compound & space group & case & method & remark & result \\
\hline
KBaSb & F-43m, no. 216 & (110) surface, 8.6-Å-thick slab & LDA & - & theoretical band gap 0.50 eV \\
MnIr2Co & I-4m2, no. 119 & - & r2SCAN & - & theoretical band gap 0.00 eV \\
NbMo11Al4 & I-42m & neutral Mo vacancy (site 1 of 3), 32-atom cell & r2SCAN & - & density of states N(E) averaged over approximately EF ± 0.4 eV 0.542 states/eV per atom \\
La2TaNbO8 & P2, no. 3 & - & DD-r²SCANH & - & theoretical largest spacing between adjacent energy levels near the Fermi level 5.771 eV; theoretical ε(lowest unoccupied) − ε(highest occupied) 5.771 eV \\
TiNbCAs & P-3m1, no. 164 & neutral C on the Ti site (C_Ti), 32-atom simulation cell & rev-vdW-DF2 & - & density of states N(E) averaged over approximately EF ± 0.4 eV 0.413 states/eV per atom \\
scheelite-type zirconium silicate & - & substitutional Ir impurity at the Si site (Ir_Si), doped with 25% iridium & TPSS & - & net spin magnetic moment per cell 1 μ_B; largest atomic spin magnetic moment 0.620 μ_B \\
Zr2Cu2Ga3 & P21/m, no. 11 & - & PBEsol & - & density of states N(E) averaged over approximately EF ± 0.4 eV 0.372 states/eV per atom \\
Sr5Tl3 & Fmmm, no. 69 & neutral Sr-site vacancy (V_Sr) (site 1 of 3), 32-atom simulation cell & r2SCAN & - & density of states N(E) averaged over approximately EF ± 0.4 eV 1.008 states/eV per atom \\
Ca4PtBiO & I4mm, no. 107 & - & vdW-DF2 & - & density of states N(E) averaged over approximately EF ± 0.4 eV 0.328 states/eV per atom \\
Li7TaO6 & R3, no. 146 & substitutional Al impurity at the Li site (Al_Li) (site 1 of 3), on 1 of 14 sublattice sites & r2SCAN & doubtful: two programs disagree under PBEsol & largest atomic spin magnetic moment 1.233 μ_B \\
CaHgO2 & P63/mmc, no. 194 & (11-20) surface, 5.3-Å-thick slab & SOGGA & doubtful: it includes the strain energy of another functional's geometry & surface formation energy 0.64 J/m2 \\
CoCu3Al4 & P4/mmm, no. 123 & (110) surface, 6.2-Å-thick slab & HSE06 & - & net spin moment 0.17 μB per atom \\